Q: What does PBEsol give for AlPb3 [Pm-3m]?
A: The mean atomic volume is 27.6 A^3/atom.

Q: What does PET-MAD-S 1.6 (machine-learned potential) give for orthorhombic yttrium monosilicide (YSi) [Cmcm, orthorhombic] (lattice parameters set to LuSi values)?
A: The minimum optical phonon frequency ω_min at the Γ point (imaginary modes negative) is 160.7 cm^-1.

Task: estimate the LDA+U result for monoclinic SrYO4 [Cm, monoclinic] (remark: doubtful: a missing or small moment may come from starting with too little spin, or none).
Answer: electronic density of states near the Fermi level (within about 0.2 eV) 0.977 states/eV per atom

Q: What does PET-OMAD-S (machine-learned potential) give for orthorhombic La2PdIrMg4 [Amm2, orthorhombic]?
A: The Hill-averaged shear modulus GH is 23.36 GPa, the Young's modulus E in the Hill approximation is 62.04 GPa, the νH is 0.328, the polycrystalline longitudinal elastic wave velocity vl is 3.859 km/s, the polycrystalline transverse sound velocity is 1.952 km/s and the elastic-constant Debye temperature TD is 229.7 K.

Task: estimate the LDA result for tetragonal MgScCuPt [P4mm, tetragonal].
Answer: electronic density of states near the Fermi level (within about 0.2 eV) 0.508 states/eV per atom

Task: estimate the HSE06 result for rhombohedral ZrSH2 [R3m, rhombohedral].
Answer: calculated Eg 0.77 eV

Q: What does HSE06 give for monoclinic TlCdFCl2 [P21/m, monoclinic] (remark: doubtful)?
A: The harmonic mean of the directional hole effective masses is 2.548 m_0.

Q: What does LDA give for MgScPtZn [F-43m]?
A: The minimum optical phonon frequency ω_min at the Γ point (imaginary modes negative) is 94.34 cm^-1.